Computed values

a monoclinic Cl2Ni3O10Se4(11-1) slab in C2/m (terminated by Cl over Ni, from the bulk band edges) was studied in DFT-HSE06, where its electron affinity equals 2.92 eV.